{"formula": "C at the asymmetric 35.4° grain boundary (1 -4 1)/(-11 -4 5) (Σ27) in bcc Mo", "case": "lowest-energy structure located, 1.58 solutes per nm²", "xc": "GGA-PBEsol", "remark": "not checked against measurements; the solute changed the boundary's structure", "segregation energy from its most stable site in bulk Mo (negative if bound) (mean per solute atom) [eV]": -2.84}